First-principles data

the Ba2 O6 Sb1 Sn1 (111) surface (Fm-3m) was studied in r²SCAN, where its surface energy per unit area equals 0.41 J m-2. The (110) facet of HfZr2N4 (hafnium zirconium nitride) (Imma) was studied in r²SCAN, where its surface energy per unit area equals 1.26 J m-2.